{"formula": "SiSe", "sg": "Cmc21", "case": "sheet, 1 layer", "xc": "HSE06+D3", "remark": "doubtful", "computed band gap E_g [eV]": 0.90}